Simulation summary

Within transition-state theory on HSE06-D3(BJ)//r2SCAN+rVV10, the reaction O-[C4H12NSi]* + Mo(NMe2)4 → O-Mo(NMe2)3* + [C4H12NSi]NMe2 (Mo(NMe2)4 = tetrakis(dimethylamido)molybdenum) at a full inhibitor layer of bis(dimethylamino)dimethylsilane (bound by SiMe2(NMe2)2 + H* → SiC4H12N* + C2H7N; 2.1 per nm²) on a-SiO2 with a surface OH coverage of 4.1 per nm² (1.45 nm² surface unit cell, gas-phase pressure of 10 Pa) (remark: not checked against measurements; from a constrained structure, not a true saddle; one patch of a glass that a learned potential made; the slab has a lower form; with estimated vibrations) is found to have a log10 of the surface reaction rate constant relative to the adsorbed state, k in s⁻¹, T = 250 °C of -20.7.
The reaction [C6H6N]* + GaMe3 → Me* + [C6H6N]GaMe2 (GaMe3 = trimethylgallium) at a full inhibitor layer of aniline (bound by aniline + OH* → C6H6N* + H2O; 4.2 per nm²), less one molecule per cell, on a-HfO2 with a surface OH coverage of 6.7 per nm² (1.19 nm² surface unit cell) was studied in optB88-vdW//r2SCAN+rVV10 (remark: not checked against measurements; from a constrained structure, not a true saddle; one patch of a glass that a learned potential made; the products lie above the transition state), where its transition-state level, with the zero of energy at the separated reactants equals 0.38 eV.
Within transition-state theory on rev-vdW-DF2//r2SCAN+rVV10, dimethylbis(methylcyclopentadienyl)hafnium adsorbed on clean ruthenium (0001) surface (1.57 nm² surface unit cell) (remark: this method missed its lab check on desorption; the adsorbed molecule has a nearly broken bond) is found to have a k_B T² d ln k_des/dT for molecular desorption at 250 °C of 2.61 eV, a log10 of the molecular desorption rate constant in s⁻¹ at 150 °C of -11.4, a log10 of the molecular desorption rate constant in s⁻¹ at 250 °C of -5.4, a log10 of the molecular desorption rate constant in s⁻¹ at 350 °C of -1.4 and a log10 of the molecular desorption rate constant in s⁻¹ at 450 °C of 1.5.
Within r2SCAN+rVV10, the reaction MoO2Cl2 → MoO2Cl* + Cl* at a full inhibitor layer of bis(dimethylamino)dimethylsilane (bound by SiMe2(NMe2)2 → SiC4H12N* + C2H6N*; 1.3 per nm²), less one molecule per cell, on clean c-TaN(100), distorted (1.54 nm² surface unit cell) (remark: not checked against measurements; its electronic state is in doubt; the ideal slab's distortion is peculiar to this cell) is found to have a transition-state level, with the zero of energy at the separated reactants of -6.36 eV and an increase in TS energy caused by the inhibitor, relative to the uninhibited surface, each at its best site of -0.44 eV.
Within r2SCAN+rVV10, H2O adsorbed on a full inhibitor layer of acetic acid (bound by AcOH + OH* → C2H3O2* + H2O; 3.8 per nm²) on OH-terminated disordered RuO2 layer on Ru(0001) at 3.8 OH/nm², modelling native ruthenium oxide (1.57 nm² surface unit cell) (remark: one patch of a glass that a learned potential made) is found to have a change in the cell's dipole moment on adsorption (positive if its positive end points outward) of 0.07 e Å, a work-function shift on adsorption of -0.07 eV, a shift in the adsorption energy due to zero-point vibrations of 0.12 eV and a harmonic-limit adsorption entropy at 250 °C, 1 bar of -168 J/(mol K).
The reaction MoF5* + H2 → MoHF4* + HF on Cu2O(100) with 5.6 bridging OH per nm² (a model of copper's native oxide), carrying the product of O-H* + MoF6 → O-MoF5* + HF (1.43 nm² surface unit cell) was studied in optB88-vdW//r2SCAN+rVV10 (remark: not checked against measurements; other bonds change too; the precursor's own reaction is doubtful), where its overall reaction energy, separated reactants to separated products equals 1.84 eV and its ΔE_des (gaseous product) equals 0.77 eV.
The reaction Mo(NtBu)2(NMe2)2 → Mo(NtBu)2(NMe2)* + NMe2* (Mo(NtBu)2(NMe2)2 = bis(tert-butylimido)bis(dimethylamido)molybdenum) at a full inhibitor layer of butanethiol (bound by BuSH → C4H9S* + ½ H2; 6.1 per nm²) on clean tungsten (110) surface (1.48 nm² surface unit cell) was studied in rev-vdW-DF2//r2SCAN+rVV10 (remark: not checked against measurements; a surface atom is drawn up, over an unknown barrier; from a constrained structure, not a true saddle), where its transition-state level, with the zero of energy at the separated reactants equals 8.95 eV, its transition-state energy relative to the adsorbed state equals 9.46 eV and its increase in TS energy caused by the inhibitor, relative to the uninhibited surface, each at its best site equals 13.70 eV.
Within r2SCAN+rVV10, an inhibitor layer of 1,3-diisopropylimidazol-2-ylidene (bound by IiPr → C9H15N2* + ½ H2) on bare TiN(100) surface (supercell area 1.78 nm², surface density 0.6 molecules per nm²) (remark: its electronic state is in doubt) is found to have a covered area fraction (van der Waals spheres) of 0.30, a maximum opening diameter of 8.3 Å and a mean height of the topmost atoms of the molecules above the surface of 5.3 Å.
The reaction AlH3(NMe3) → AlH2(NMe3)* + H* (AlH3(NMe3) = trihydrido(trimethylamine)aluminium) at a full inhibitor layer of butanethiol (bound by BuSH → C4H9S* + ½ H2; 6.1 per nm²) on clean copper (111) surface (1.48 nm² surface unit cell, gas-phase pressure of 10 Pa) was studied in transition-state theory on optB88-vdW//r2SCAN+rVV10 (remark: not checked against measurements; a surface atom is drawn up, over an unknown barrier; from a constrained structure, not a true saddle; the final products' energy is unknown; with estimated vibrations), where its log10 of the site-normalized net reaction rate in s⁻¹ at 150 °C, with competing channels neglected equals -34.0, its log10 of the site-normalized net reaction rate in s⁻¹ at 250 °C, with competing channels neglected equals -27.5 and its log10 of the site-normalized net reaction rate in s⁻¹ at 350 °C, with competing channels neglected equals -23.1.
The reaction O-H* + RuO4 → O-RuO3(OH)* on Si0.5Ge0.5(100), with OH on each dimer's Si and H on its Ge, on alternate sides of the row (1.22 nm² cell, gas at 10 Pa) was studied in transition-state theory on HSE06-D3(BJ)//r2SCAN+rVV10 (remark: r2SCAN+rVV10 missed its lab check on sticking probabilities; a lower path may exist; a lower, reacted state exists; an electron probably moves on adsorption; one random arrangement of the alloy; with estimated vibrations), where its log10 of the surface reaction rate constant relative to the adsorbed state, k in s⁻¹, T = 250 °C equals 9.6.
Within transition-state theory on optB88-vdW//r2SCAN+rVV10, the reaction [C5H4N]* + Ru(tmm)(CO)3 → [C5H4N]Ru(tmm)(CO)2* + CO (Ru(tmm)(CO)3 = tricarbonyl(trimethylenemethane)ruthenium) at a full inhibitor layer of pyridine (bound by pyridine → C5H4N* + ½ H2; 4.2 per nm²), less one molecule per cell, on clean platinum (111) surface (1.67 nm² surface unit cell, gas-phase pressure of 10 Pa) (remark: not checked against measurements; from a constrained structure, not a true saddle; with estimated vibrations) is found to have a log10 of the surface reaction rate constant relative to the adsorbed state, k in s⁻¹, T = 250 °C of -26.2.
MoO2Cl2 adsorbed on a full inhibitor layer of (dimethylamino)dimethyl(3,3,3-trifluoropropyl)silane (bound by SiMe2(C2H4CF3)(NMe2) + H* → SiC5H10F3* + C2H7N; 1.8 per nm²), less one molecule per cell, on a-Al2O3 with a surface OH coverage of 7.2 per nm² (1.11 nm² surface unit cell) was studied in transition-state theory on r2SCAN+rVV10 (remark: not checked against measurements; one patch of a glass that a learned potential made; the slab has a lower form; with estimated vibrations), where its k_B T² d ln k_des/dT for molecular desorption at 400 °C equals 1.51 eV, its log10(ν_des / s⁻¹) for desorption of the intact molecule at 400 °C equals 17.8, its log10 of the molecular desorption rate constant in s⁻¹ at 250 °C equals 3.2, its log10 of the molecular desorption rate constant in s⁻¹ at 400 °C equals 6.4 and its log10 of the molecular desorption rate constant in s⁻¹ at 550 °C equals 8.5.
Within transition-state theory on rev-vdW-DF2//r2SCAN+rVV10, the reaction CoCp(CO)2 → Co(CO)2* + C5H5* (CoCp(CO)2 = dicarbonyl(cyclopentadienyl)cobalt) at a full inhibitor layer of acetylacetone (enol) (bound by Hacac → C5H7O2* + ½ H2; 2.7 per nm²) on clean cobalt (0001) surface (1.47 nm² surface unit cell, gas-phase pressure of 10 Pa) (remark: not checked against measurements; a higher saddle may lie on the way; an unconfirmed saddle; the inhibitors move aside, over an unknown barrier; the product can fall back, so it assumes a further step that takes 1 s; with estimated vibrations) is found to have a log10 of the site-normalized net reaction rate in s⁻¹ at 150 °C, with competing channels neglected of -24.8, a log10 of the site-normalized net reaction rate in s⁻¹ at 250 °C, with competing channels neglected of -20.8 and a log10 of the site-normalized net reaction rate in s⁻¹ at 350 °C, with competing channels neglected of -19.6.
Within transition-state theory on r2SCAN+rVV10, the reaction MoF6 → MoF5* + F* at a full inhibitor layer of butylphosphonic acid (bound by BuPO3H2 → PC4H10O3* + ½ H2; 5.9 per nm²) on clean molybdenum (110) surface (1.54 nm² surface unit cell, gas-phase pressure of 10 Pa) (remark: not checked against measurements; a structure isn't fully relaxed; each molecule is taken to wait as the bound ion; from a constrained structure, not a true saddle; its electronic state is in doubt; the adsorbed precursor is ionized, so this holds only at about one per cell; the final products' energy is unknown; the inhibitors move aside, over an unknown barrier; with estimated vibrations) is found to have a log10 of the site-normalized net reaction rate in s⁻¹ at 250 °C, with competing channels neglected of -40.7, a log10 of the site-normalized net reaction rate in s⁻¹ at 400 °C, with competing channels neglected of -29.9 and a log10 of the site-normalized net reaction rate in s⁻¹ at 550 °C, with competing channels neglected of -24.2.
Within r2SCAN+rVV10, the reaction N-H* + Ru(tmm)(CO)3 → N-Ru(CO)3(tmm·H)* (Ru(tmm)(CO)3 = tricarbonyl(trimethylenemethane)ruthenium) at a full inhibitor layer of pinacolborane (bound by HBpin + H* → BC6H12O2* + H2; 1.7 per nm²), less one molecule per cell, on amorphous Si3N4 with 4.3 NH2 and 4.3 NH per nm² (1.16 nm² cell) (remark: one patch of a glass that a learned potential made; the slab has a lower form) is found to have a reacting H···C separation at the transition state of 2.22 Å, a reacting Ru···N separation at the transition state of 2.99 Å, a reacting N···H separation at the transition state of 1.01 Å and a reacting Ru···C separation at the transition state of 3.10 Å.
Within optB88-vdW//r2SCAN+rVV10, the reaction O-H* + Hf(NMe2)4 → O-Hf(NMe2)3* + HNMe2 (Hf(NMe2)4 = tetrakis(dimethylamido)hafnium) at a full inhibitor layer of 3-hexyne (bound by hexyne + H* → C6H11*; 2.8 per nm²) on wurtzite-structure (B4) CoO(0001) with 5.7 bridging OH per nm², standing in for the native oxide of cobalt (1.40 nm² surface unit cell) (remark: not checked against measurements; from a constrained structure, not a true saddle; this method nearly closes the oxide's gap) is found to have a transition-state level, with the zero of energy at the separated reactants of 3.28 eV and a transition-state energy relative to the adsorbed state of 4.09 eV.
The reaction Si3H8 → SiH2(SiH3)* + SiH3* (opening one of the surface's Si-Si bonds) on H–Si(110) (every top-layer Si singly H-terminated) (1.25 nm² surface unit cell, gas-phase pressure of 10 Pa) was studied in transition-state theory on optB88-vdW//r2SCAN+rVV10 (remark: r2SCAN+rVV10 missed its lab check on sticking probabilities; with estimated vibrations), where its log10 of the site-normalized net reaction rate in s⁻¹ at 150 °C, with competing channels neglected equals -30.9, its log10 of the site-normalized net reaction rate in s⁻¹ at 250 °C, with competing channels neglected equals -25.1, its log10 of the site-normalized net reaction rate in s⁻¹ at 350 °C, with competing channels neglected equals -21.1 and its log10 of the site-normalized net reaction rate in s⁻¹ at 450 °C, with competing channels neglected equals -18.5.
The reaction O-H* + MoF6 → O-MoF5* + HF (with that O pulled off the surface in the product's settled form) on hydroxylated wz-ZnO(0001) slab with a bridging OH surface density of 5.6 nm⁻² (1.08 nm² surface unit cell) was studied in rev-vdW-DF2//r2SCAN+rVV10 (remark: not checked against measurements; the polar slab has an unscreened field), where its reaction energy before product desorption, relative to the separated reactants equals -2.26 eV, its overall reaction energy, separated reactants to separated products equals -1.72 eV, its E(separated products) − E(separated reactants), with the surface annealed equals -1.95 eV and its ΔE_des (gaseous product) equals 0.54 eV.
The reaction RuCp2 → C10H9Ru* + H* (by C-H scission; RuCp2 = bis(cyclopentadienyl)ruthenium) on bare WC(0001), ending in W (0.88 nm² cell, gas at 10 Pa) was studied in transition-state theory on rev-vdW-DF2//r2SCAN+rVV10 (remark: this method missed its lab check on sticking probabilities; a lower, reacted state exists; the saddle may be that of another motion), where its log10 of the backward rate constant (s⁻¹) at 250 °C equals -2.3 and its base-10 logarithm of the reactive sticking coefficient, 250 °C equals 0.0.
The reaction O-H* + Ru(tmm)(CO)3 → O-Ru(CO)3(tmm·H)* (Ru(tmm)(CO)3 = tricarbonyl(trimethylenemethane)ruthenium) at a full inhibitor layer of aniline (bound by aniline + OH* → C6H6N* + H2O; 2.7 per nm²), less one molecule per cell, on model native oxide of Mo: a-MoO3, 4.1 OH nm⁻² (1.46 nm² surface unit cell, gas-phase pressure of 10 Pa) was studied in transition-state theory on rev-vdW-DF2//r2SCAN+rVV10 (remark: not checked against measurements; a structure isn't fully relaxed; from a constrained structure, not a true saddle; one patch of a glass that a learned potential made; with estimated vibrations), where its log10 of the backward rate constant (s⁻¹) at 250 °C equals 8.8.
Within rev-vdW-DF2//r2SCAN+rVV10, the reaction MoO2(acac)* + H2 → MoHO2* + Hacac on amorphous WO3 with 4.1 OH per nm² (a model of tungsten's native oxide), carrying the product of MoO2(acac)2 → MoO2(acac)* + acac* (1.46 nm² surface unit cell) (remark: not checked against measurements; a structure isn't fully relaxed; one patch of a glass that a learned potential made; the precursor's own reaction is doubtful) is found to have an overall reaction energy, separated reactants to separated products of 1.40 eV and a ΔE_des (gaseous product) of 0.49 eV.
Within r2SCAN+rVV10, the reaction [C2H5O]* + Ru(tmm)(CO)3 → [C2H5O]Ru(tmm)(CO)2* + CO (Ru(tmm)(CO)3 = tricarbonyl(trimethylenemethane)ruthenium) at a full inhibitor layer of ethanol (bound by EtOH + OH* → C2H5O* + H2O; 4.5 per nm²) on m-ZrO2(-111) hydroxylated with 4.5 bridging OH nm⁻² (1.33 nm² surface unit cell) (remark: not checked against measurements) is found to have a reaction energy before product desorption, relative to the separated reactants of 1.34 eV and an overall reaction energy, separated reactants to separated products of 1.35 eV.
The reaction [C4H9S]* + Hf(NMe2)4 → NMe2* + [C4H9S]Hf(NMe2)3 (Hf(NMe2)4 = tetrakis(dimethylamido)hafnium) at a full inhibitor layer of butanethiol (bound by BuSH + OH* → C4H9S* + H2O; 5.8 per nm²), less one molecule per cell, on hydroxylated hexagonal La2O3(0001) (10.0 OH/nm²) (1.20 nm² surface unit cell) was studied in r2SCAN+rVV10 (remark: not checked against measurements; from a constrained structure, not a true saddle; other bonds change too; the slab has a lower form; the surface has many forms, and lower ones may exist), where its transition-state level, with the zero of energy at the separated reactants equals 3.39 eV and its transition-state energy relative to the adsorbed state equals 4.13 eV.
Within rev-vdW-DF2//r2SCAN+rVV10, Si2H6 adsorbed on bare Ge(100), with buckled dimers (p(2×2)) (1.28 nm² cell) (remark: this method missed its lab check on desorption) is found to have a molecular adsorption energy (negative if bound) of -0.47 eV.